DFT results

tetragonal FeIn2 (#123) (elements: metals) was studied in r2SCAN, where its ΔE for the lowest-energy site swap of two unlike atoms equals 2.33 eV. Within r2SCAN, the orthorhombic HfTi2N2 (1 0 5) surface (#71) is found to have a surface energy σ of 2.2 J/m^2. Cu2HgSiSe2S2 (C2) was studied in the study of doping limits (r2SCAN, against HSE06's band edges), where its CBM energy minus n-type Fermi-level pinning energy equals 0.456 eV and its p-type dopability limit above the valence band edge equals 0.03 eV. cubic Pd2AgAl (#225) was studied in r2SCAN, where its heat of formation equals -0.5 eV atom⁻¹. Within r2SCAN, a P interstitial defect (P_i) in Hf3AlC2 MAX phase (#194) is found to have a binding energy of a single interstitial P atom of 1.38 eV, a ΔV_rel(P_i) of -0.4 Å³ and a total magnetic moment of the cell with one extra P atom relative to the pristine cell of 0.00 Bohr magnetons. cubic Nb6Co16Ge7 (#225) was studied in r2SCAN, where its rigidity modulus equals 111 GPa and its Young's modulus equals 283 GPa. monoclinic Cu2HfTe3 (#12) was studied in r2SCAN+rVV10, where its K_0 equals 51 GPa. Within r2SCAN, orthorhombic TaV3C (#62) is found to have a rigidity modulus of 137 GPa and a Young's modulus of 346 GPa. Within HSE06, monoclinic Ag2MgSiSe3S (#7) is found to have a calculated energy gap of 2.4 eV. tetragonal Ga2BiSe (#141) was studied in r2SCAN+rVV10, where its heat of formation equals -0.1 eV atom⁻¹. the monoclinic Sc5O2 (5 1 0) surface (#15) was studied in RPBE, where its RPBE adsorption energy of C equals 0.13 eV. Within r2SCAN, against HSE06's band edges, substitutional Ti on the Nb site (Ti_Nb) in triclinic Nb2MoO8 (#1) is found to have a depth of the donor charge transition level from the CBM of 2.11 eV, an acceptor transition level relative to the valence band maximum of 1.19 eV, an ionisation energy of the defect's deepest level with respect to the closer band edge of 1.19 eV, a defect-related photoluminescence (PL) peak energy of 1.32 eV and a classical barrier for nonradiative carrier capture of 0.40 eV. the monoclinic CsI4 (1 0 -2) surface (#14) was studied in r2SCAN+rVV10, where its surface energy σ equals 0.2 J/m^2. Within r2SCAN, tetragonal Fe3Pt7 (#123) is found to have a K_0 of 241 GPa. Within r2SCAN+rVV10, orthorhombic HgGeTe (#44) is found to have a K_0 of 44 GPa. When KLi2BO3 (Pnma) is measured, the density is 2.2 g/cm³ (single crystal, directly measured density). Within r2SCAN, orthorhombic KLi2BO3 (#62) is found to have a theoretical density of 2.28 g/cm3, a decomposition energy (negative if stable) of -4 meV per atom and a cohesive energy E_c of 5.00 eV atom⁻¹. Within r2SCAN, the hexagonal Y3Mg2Pd3 (11-20) surface (#193) is found to have a surface energy σ of 1.1 J/m^2. A neutral vacant O site (Va_O) in rutile RuO2 was studied in r2SCAN, where its vacancy-induced change in total magnetic moment equals 0.77 Bohr magnetons. tetragonal Sn2GeO6 (#136) was studied in r2SCAN, where its rigidity modulus equals 111 GPa and its Young's modulus equals 285 GPa. Experiment gives CuSeO3 (phase not stated) a band gap of 3.9 eV. triclinic CuSeO3 (#2) was studied in r2SCAN, where its calculated energy gap equals 1.0 eV. Within r2SCAN+rVV10, CsTm2Cu3Se5 (Cmcm) is found to have a theoretical density of 6.98 g/cm3 and a decomposition energy (negative if stable) of 2 meV per atom. orthorhombic Bi3GeS6 (#36) was studied in HSE06, where its calculated energy gap equals 0.0 eV. triclinic Te3SeO8 (#2) was studied in DD-r2SCANH with spin-orbit coupling, where its DD-r2SCANH minimum direct gap minus fundamental gap equals 0.04 eV. Within r2SCAN+D4, tsumoite (BiTe) is found to have a K_0 of 29 GPa. The (0001) surface of Hf2TiN3 (P63/mmc) (sites: 2) was studied in RPA, on RPBE's structures, where its ΔE_ads of CO at the RPA level equals -2.35 eV. Within r2SCAN, the monoclinic SnV4O12 (3 1 0) surface (#5) (remark: may be polar) is found to have a surface energy σ of 0.6 J/m^2. the body-centered cubic Ag3PO4 (1 0 0) surface was studied in r2SCAN+rVV10 (remark: about 0.4 eV more on a face of like energy; a learned potential puts a cut that couldn't be used 0.06 J/m² lower; the crystal distorts in a learned potential), where its semilocal EA equals 5.35 eV and its ionization potential (semilocal DFT) equals 5.90 eV. Within r2SCAN+rVV10, SnGe4O9 (C2) is found to have a theoretical density of 5.19 g/cm3, a decomposition energy (negative if stable) of 98 meV per atom and a cohesive energy E_c of 4.99 eV atom⁻¹. Within r2SCAN, YCr2Si2C (P4/mmm) is found to have a K_0 of 154 GPa. Within r2SCANh, orthorhombic K3In2Te4 (#58) is found to have a heat of formation of -0.9 eV atom⁻¹. Experimentally, SrO (Fm-3m) has a shear modulus of 58.7 GPa and a Young's modulus of 143 GPa (cubic, 293 K, polycrystal average from single-crystal data). Within r2SCAN, rock-salt SrO (Fm-3m) is found to have a rigidity modulus of 60 GPa and a Young's modulus of 148 GPa. A neutral vacant Ag site (Va_Ag) in imiterite (Ag2HgS2) was studied in r2SCAN+rVV10, where its vacancy-induced change in total magnetic moment equals 0.00 Bohr magnetons.